DFT results

With harmonic transition-state theory on RPBE//rev-vdW-DF2, we obtain for CH2CHC(O)CHC(ads) → CHCHC(O)CHC(ads) + H(ads) on the Ru(0001) surface a log10 of the forward rate constant in s⁻¹ at 200 °C of 8.6, a log10 of the forward rate constant in s⁻¹ at 300 °C of 9.4, a log10 of the forward rate constant in s⁻¹ at 400 °C of 9.9 and a base-10 logarithm of the per-site reverse rate constant in s⁻¹ at 300 °C and unit coverages of 7.2. Calculations on PF2O(ads) → PFO(ads) + F(ads) on the Mo(110) surface with harmonic transition-state theory on optB88-vdW//rev-vdW-DF2 (remark: the same calculation in rev-vdW-DF2 missed its lab check on barriers) yield a log10 of the forward rate constant in s⁻¹ at 200 °C of 8.7, a log10 of the forward rate constant in s⁻¹ at 300 °C of 9.5, a log10 of the forward rate constant in s⁻¹ at 400 °C of 10.1 and a base-10 logarithm of the per-site reverse rate constant in s⁻¹ at 300 °C and unit coverages of 3.4.